Computed values

tungsten trioxide (P2$_{1}$2$_{1}$2$_{1}$) was studied in r2SCAN meta-GGA, where its n-type DOS effective mass equals 1.6 m₀, its effective density of states in the conduction band at room temperature equals 5.1e+19 cm⁻³, its energy separation to the next conduction band equals 0.00 eV, its hole eff. mass equals 3.0 m₀, its m$_{dh}$* equals 5.8 m₀ and its effective density of states in the valence band at room temperature equals 3.5e+20 cm⁻³.